Simulation summary

[r2SCAN, of the electrons alone, at long wavelengths] SnF2 in Ama2, orthorhombic: refractive index = 1.774, Δn = 0.127